DFT results

| Formula | Space group | Method | Volume [Å³/atom] |
|---|---|---|---|
| LiAlGeS₄ | No. 82 | r²SCAN | 21.5 |